HSE06 gives the neutral sodium self-interstitial in Na2YAgI6 (R3) (supercell size: 30 atoms) (remark: doubtful) a net spin magnetisation per cell of 1 μ_B. r2SCAN gives cobalt incorporated on the manganese sublattice in Rb3MnH5 (I4/mcm) (1 out of 4) (remark: not the ground state) a net spin magnetisation per cell of 18 μ_B and a maximum atom-resolved spin moment of 3.681 μ_B. r2SCAN gives the neutral zinc self-interstitial in MoZnInF6 (P312) (supercell size: 27 atoms) a net spin magnetisation per cell of 9 μ_B and a maximum atom-resolved spin moment of 1.973 μ_B. r2SCAN gives a neutral tungsten-site vacancy in LuWO4Cl (P-1) (supercell size: 28 atoms) a net spin magnetisation per cell of 4 μ_B and a maximum atom-resolved spin moment of 0.907 μ_B.